1T-PtSe2, ultrathin sheet, 2 ML | LDA (remark: doubtful: it includes the strain energy of another functional's geometry) | cleavage energy: 0.45 J/m²
ordered Hf0.5Zr0.5As2 (space group Pmn2_1) | GGA-PBEsol | lattice constant a: 3.661 Å | lattice constant b: 6.757 Å | lattice constant c: 8.962 Å | density: 8.530 g/cm³ | mean distance to the nearest neighbour: 2.700 Å | shortest distance between two atoms: 2.572 Å
L12 FePd3, (111) face, thickness t = 9.0 Å | GGA-PBE | density of states within about 0.2 eV of the Fermi level: 0.886 states/eV per atom | spin polarisation near the Fermi level: -52.20 % | largest spin moment on one atom: 3.304 μB
HfSi4C5 (space group I-4), (100) face, thickness t = 14.1 Å | r²SCAN (remark: doubtful: the gap is so narrow that the bands may be crossed or inverted) | computed band gap: 0.13 eV
Ag8Br2SI5 (space group P3m1), dopants far apart | GGA-PBE | computed widest gap near the Fermi level: 1.419 eV | computed gap between filled and empty levels: 0.000 eV
CoPdSi2 (space group P2_1/m), (010) face, thickness t = 9.9 Å | AM05 | density of states within about 0.2 eV of the Fermi level: 0.394 states/eV per atom
LiCu (space group P4/mmm) | LDA | density of states within about 0.4 eV of the Fermi level: 0.319 states/eV per atom | Drude plasma energy (mean over directions): 7.772 eV | Drude plasma energy (in the basal plane): 8.082 eV | Drude plasma energy (along c): 7.114 eV | resistivity times mean free path, ρλ (mean over directions): 8.183 10⁻¹⁶ Ω m² | resistivity times mean free path, ρλ (in the basal plane): 7.857 10⁻¹⁶ Ω m²
Hf5ZrC3N3 (space group Cm) | MACE-MPA-0 (machine-learned potential) | formation energy: -1.33 eV per atom